Within PBEsol, the (100) surface of Ag2Zn2Sn (P4/mbm) (3.9 Å film) (remark: doubtful) is found to have a workfunction of 4.11 eV.
Within GAM, ZnIrCa4 (001) (C2/c) (5.5 Å film) is found to have a workfunction of 2.61 eV.
Within HSE06, ZnCu2Au (110) (Pmm2) (6.5 Å film) is found to have a workfunction of 4.67 eV.
The (010) surface of ZrPt4Pd (Cmcm) (5.9 Å film) was studied in LDA, where its workfunction equals 4.81 eV.
Within PBEsol, the (001) surface of NaMoF6 (Fm-3m) (8.3 Å film) is found to have a workfunction of 5.54 eV.
MoBa2O4 (001) (I4/mmm) (20.2 Å film) was studied in LDA, where its workfunction equals 1.19 eV.
Within PBEsol, Zn2Zr3O (001) (P4132) (5.4 Å film) is found to have a workfunction of 3.50 eV.
Within optB88-vdW, SnIn2ZnSr (100) (I4mm) (9.5 Å film) is found to have a workfunction of 4.08 eV.
Within HSE06, CuPt2Ti (110) (P4/mmm) (11.4 Å film) is found to have a workfunction of 4.76 eV.
MoSi2-type Al2Os (001) (8.3 Å film) was studied in r2SCAN, where its workfunction equals 3.02 eV.
Ga2NiRhSr (100) (I-4m2) (4.1 Å film) was studied in r2SCAN, where its workfunction equals 3.54 eV.
CsCl-type IrSc (110) (13.5 Å film) was studied in r2SCAN+rVV10, where its workfunction equals 4.32 eV.
Within N12, ZnNiPdSr (11-20) (R3m) (4.3 Å film) is found to have a workfunction of 3.40 eV.
Within optB88-vdW, Ni7Fe2 (0001) (P-31m) (18.1 Å film) is found to have a workfunction of 4.77 eV.
Within r2SCAN+SOC, Ga2Mg2Ca2Sr (11-20) (R-3m) (4.8 Å film) is found to have a workfunction of 2.96 eV.
Within r2SCAN, SnAgMg (110) (I4/mmm) (6.8 Å film) is found to have a workfunction of 4.20 eV.